Computed values

Formula	Space group	System	measured	Theory	Remark	Static k value
Al$_{2}$SiO$_{5}$	Cmcm, #63	at the lattice parameters of Al$_{2}$TiO$_{5}$	unstrained Al2SiO5 (sillimanite, Pnma): static permittivity = 11 (298 K)	r²SCAN+D3(BJ)	-	22.3
CsNa$_{2}$YCl$_{6}$	R3, #146	-	-	r²SCAN+D3(BJ)-ATM	-	5.9
Y$_{2}$SiMoO$_{8}$	I-4, #82	-1.2% equibiaxial strain in (001)	-	DFT (r2SCAN)	-	15.8
ZrRhSb	F-43m, #216	-	-	DFT (PBEsol)	doubtful	22.7